Calculated properties

- Mg5Au3In [P63/mcm]: r2SCAN electronic DOS at the Fermi energy 0.24 per eV per atom
- intermetallic La2Pd3 [Cmce]: r2SCAN electronic DOS at the Fermi energy 0.61 per eV per atom
- LaIrP [P213]: r2SCAN electronic DOS at the Fermi energy 0.43 per eV per atom
- Sc6C2AsS3 [C2/m]: r2SCAN electronic DOS at the Fermi energy 0.19 per eV per atom
- intermetallic MoCoNi [Imm2]: r2SCAN electronic DOS at the Fermi energy 0.69 per eV per atom
- SrSb3Te6 [P21/m]: r²SCAN+rVV10 electronic DOS at the Fermi energy 0.36 per eV per atom
- intermetallic Sc4MgRu3 [P4/mmm]: r2SCAN electronic DOS at the Fermi energy 0.68 per eV per atom
- europium neptunium oxide (Eu3NpO7) [P-1]: r2SCAN electronic DOS at the Fermi energy 0.90 per eV per atom
- intermetallic Fe4Co3 [R3m]: r2SCAN electronic DOS at the Fermi energy 0.45 per eV per atom
- Ti2Fe4Ga3 [P-3m1]: r2SCAN electronic DOS at the Fermi energy 0.51 per eV per atom
- intermetallic Fe5Pt3 [Cmmm]: r2SCAN electronic DOS at the Fermi energy 0.55 per eV per atom
- intermetallic Au5Zn2 [Ibam]: r2SCAN electronic DOS at the Fermi energy 0.23 per eV per atom
- intermetallic Ru2HfAl [Fm-3m]: r2SCAN electronic DOS at the Fermi energy 0.88 per eV per atom
- copper nickel manganese selenide (CuNiMnSe3) [P21/m]: r²SCAN+rVV10 electronic DOS at the Fermi energy 0.45 per eV per atom
- ZrInCuTe2Se [Cmcm]: r²SCAN+rVV10 electronic DOS at the Fermi energy 0.009 per eV per atom
- intermetallic Ti2RhGa [P4/mmm]: r2SCAN electronic DOS at the Fermi energy 0.81 per eV per atom
- lithium nickel platinum oxide (Li3Ni2PtO6) [C2/m]: r²SCAN+U electronic DOS at the Fermi energy 0.48 per eV per atom
- intermetallic La2CoRh [Amm2]: r2SCAN electronic DOS at the Fermi energy 0.56 per eV per atom
- Y2Nb3Ge4 [Pnma]: r2SCAN electronic DOS at the Fermi energy 0.33 per eV per atom
- intermetallic La2YAu [Imm2]: r2SCAN electronic DOS at the Fermi energy 1.12 per eV per atom
- intermetallic Hf3Rh2CuAl3 [P-62m]: r2SCAN electronic DOS at the Fermi energy 0.25 per eV per atom
- intermetallic BaCu9Sn4 [I4/mcm]: r2SCAN electronic DOS at the Fermi energy 0.18 per eV per atom
- AgTe2Se4 [P-1]: r²SCAN+rVV10 electronic DOS at the Fermi energy 0.38 per eV per atom
- zirconium rhodium silicide (ZrRh3Si2) [C2/m]: r2SCAN electronic DOS at the Fermi energy 0.48 per eV per atom